Calculated properties

Task: estimate the DFT (LDA) result for Mg5ZnTeS2Se3 (P1, no. 1).
Answer: hole effective mass m_h* harmonically averaged over directions 0.539 m_0 and ΔH_mix relative to Mg5ZnS3Se3 (R3) and Mg5ZnTe3Se3 (R3) -0.421 meV atom⁻¹

Task: estimate the rev-vdW-DF2 result for BaSnS3 (barium tin sulfide) (C2/m, no. 12).
Answer: hole effective mass m_h* harmonically averaged over directions 0.610 m_0

Task: estimate the r²SCAN+D3(BJ)-ATM result for BiSbNb2O8 (I-4).
Answer: hole effective mass m_h* harmonically averaged over directions 1.543 m_0 and highest phonon frequency at q = 0 for the cell used in the calculation 776.9 1/cm

Task: estimate the DFT-r2SCAN result for NaAgIn2S4 (sodium silver indium sulfide) (I-4, no. 82).
Answer: hole effective mass m_h* harmonically averaged over directions 0.655 m_0

Task: estimate the rev-vdW-DF2 result for La2Lu2S4TeSe (C2, no. 5).
Answer: hole effective mass m_h* harmonically averaged over directions 0.836 m_0

Q: What does DFT-r2SCAN give for Rb2Li2SeTe (P4mm) (remark: doubtful)?
A: The hole effective mass m_h* harmonically averaged over directions is 0.902 m_0.

Q: What does MS-B86bl give for KTaN2 (potassium tantalum nitride) (I-42d, no. 122)?
A: The hole effective mass m_h* harmonically averaged over directions is 0.926 m_0.

Task: estimate the DFT-r2SCAN result for SrPbAlTaO6 (F-43m, no. 216).
Answer: hole effective mass m_h* harmonically averaged over directions 0.972 m_0 and highest phonon frequency at q = 0 for the cell used in the calculation 852.7 1/cm

Task: estimate the DFT-PBEsol result for Cs3RbNa2P2 (P3m1).
Answer: hole effective mass m_h* harmonically averaged over directions 2.162 m_0, Voigt–Reuss–Hill shear modulus 6.64 GPa, VRH-averaged elastic modulus E 16.40 GPa, highest phonon frequency at q = 0 for the cell used in the calculation 177.0 1/cm, ΔH_mix relative to Rb2NaP (P63/mmc) and Cs2NaP (P63/mmc) 3.297 meV atom⁻¹ and isotropic Poisson ratio (VRH) 0.234

Task: estimate the DFT-r2SCAN result for Ca2Sn4SeS5 (Cmmm, no. 65).
Answer: hole effective mass m_h* harmonically averaged over directions 0.110 m_0 and highest phonon frequency at q = 0 for the cell used in the calculation 220.9 1/cm

Task: estimate the r²SCAN+D3(BJ)-ATM result for Mg3HfZr2N6 (magnesium hafnium zirconium nitride) (C2/m, no. 12).
Answer: hole effective mass m_h* harmonically averaged over directions 0.496 m_0

Task: estimate the DFT-PBEsol result for LiSeAsS (Pm, no. 6) (remark: doubtful).
Answer: hole effective mass m_h* harmonically averaged over directions 0.289 m_0

Q: What does r²SCAN-L give for zinc silicate (Cmmm, no. 65) (remark: doubtful)?
A: The hole effective mass m_h* harmonically averaged over directions is 1.838 m_0.

Task: estimate the mBJ result for AlB2N2P (I-4m2).
Answer: hole effective mass m_h* harmonically averaged over directions 0.491 m_0

Task: estimate the DFT-PBEsol result for LiZrNO (Pmmn, no. 59) (remark: doubtful).
Answer: hole effective mass m_h* harmonically averaged over directions 0.456 m_0

Q: What does optB88-vdW give for W4SeS3Te4 (Pm, no. 6)?
A: The hole effective mass m_h* harmonically averaged over directions is 0.698 m_0 and the ΔH_mix relative to WSTe (R3m) and WSeTe (R3m) is -0.635 meV atom⁻¹.